a-InGaZnO$_{4}$, O atom (bonded to 3 Zn; to 4 Zn without the defect; 1.79 Å from the defect) at an O vacancy (charge +2; the missing O was bonded to 1 Ga and 2 Zn; nearest metals Zn at 1.9 Å, Ga at 2.1 Å, Zn at 2.6 Å, Zn at 2.8 Å and Zn at 3.3 Å)
functional: HSE06 on r²SCAN geometries
remark: such values missed their lab check; a learned potential made the glass
quadrupole coupling C_Q of ¹⁷O: 3.71 MHz